First-principles data

compound & space group & case & method & remark & result & observed \\
\hline
CuSb$_2$Sn & Fm$\bar{3}$m & - & PBE & - & average Fermi velocity 9.258 10⁵ m/s & - \\
CuO$_2$Tl & R$\bar{3}$m & in the NaTlO$_2$ lattice & PBE & - & average Fermi velocity 2.076 10⁵ m/s; highest spin magnetic moment among all atomic sites 0.064 μ_B & - \\
Cu$_2$InSn & P4/mmm & in the Ag$_2$InSn lattice & PBE & - & average Fermi velocity 10.70 10⁵ m/s & - \\
AlInNSb & P3m1 & - & rSCAN & doubtful & average Fermi velocity 5.205 10⁵ m/s & - \\
Ga$_3$Y & Pm$\bar{3}$m & - & PBEsol & doubtful & average Fermi velocity 7.698 10⁵ m/s & - \\
Sb & Pm-3m & - & PBEsol & - & average Fermi velocity 16.20 10⁵ m/s; G$_H$ 25.76 GPa; polycrystalline Young's modulus (Hill) 68.17 GPa; elastic stiffness coefficient c$_{11}$ 157.0 GPa; elastic stiffness coefficient c$_{12}$ 17.94 GPa; elastic stiffness coefficient c$_{44}$ 11.26 GPa & Sb (R-3m): Young's modulus 80 GPa (293 K); Sb (trigonal, R-3m): shear modulus 20 GPa \\
NiCu & Cmmm & at 12 GPa & r2SCAN & - & average Fermi velocity 3.624 10⁵ m/s & - \\
AgCu$_2$In & P$\bar{3}$m1 & - & SCAN & - & average Fermi velocity 9.941 10⁵ m/s & - \\
MoNbW & P3m1 & (0001) plane strained biaxially by -3% & PBE & - & average Fermi velocity 7.546 10⁵ m/s & - \\
WMoN2 & P3m1 & +3% biaxial strain in the (10-10) plane & r2SCAN & doubtful: the k-mesh, or the interpolation on it, may be too coarse & average Fermi velocity 3.793 10⁵ m/s & - \\
Co2BeGa & Fm-3m & on the lattice of Co2MnGa & PBE & - & average Fermi velocity 3.981 10⁵ m/s; highest spin magnetic moment among all atomic sites 0.000 μ_B & - \\
Si$_2$Ta & Fm$\bar{3}$m & - & PBE & doubtful & average Fermi velocity 5.790 10⁵ m/s & - \\
Mg$_2$PtZn & P4/mmm & - & PBE & doubtful & average Fermi velocity 9.520 10⁵ m/s & - \\
L1₁-ordered CuPt & - & (0001) plane strained biaxially by +1% & PBEsol & - & average Fermi velocity 7.144 10⁵ m/s; strain energy 3.082 meV/atom; average in-plane stress (tensile positive) 3.887 GPa & - \\
AuMn & R$\bar{3}$m & - & PBEsol & not the ground state & average Fermi velocity 5.156 10⁵ m/s; highest spin magnetic moment among all atomic sites 3.624 μ_B & AuMn (phase not stated): ordered moment 4.6 μB (for Mn, neutron diffraction) \\
GeSn & P2/c & - & PBEsol+SOC & doubtful & average Fermi velocity 9.742 10⁵ m/s & - \\
AuIn & P3m1 & - & PBEsol & doubtful & average Fermi velocity 8.486 10⁵ m/s & - \\
AlCd2 & I4/mmm & on the lattice of AlAu2 & r2SCAN & doubtful & average Fermi velocity 13.00 10⁵ m/s & - \\
Se$_3$W & Pm$\bar{3}$m & - & r2SCAN & doubtful & average Fermi velocity 5.635 10⁵ m/s & - \\
AgGaOS & P3m1 & at 7.5 gigapascals & BLYP & doubtful & average Fermi velocity 2.893 10⁵ m/s & - \\
hcp La & - & +3% equibiaxial strain in (0001), other strain components zero & revPBE+SOC & doubtful & average Fermi velocity 3.485 10⁵ m/s & - \\
HfTiGe2 & Amm2 & +2% biaxial strain in the (001) plane & PBE & doubtful & average Fermi velocity 3.571 10⁵ m/s & - \\
β1-Ni$_3$Si & - & - & r2SCAN & - & average Fermi velocity 1.718 10⁵ m/s & - \\
AgAu$_2$Co & Pmm2 & +1.5% equibiaxial strain in (001), other strain components zero & PBE & - & average Fermi velocity 2.639 10⁵ m/s; spin polarization ratio near the Fermi energy -70.81 %; highest spin magnetic moment among all atomic sites 1.857 μ_B; average in-plane stress (tensile positive) 4.165 GPa & - \\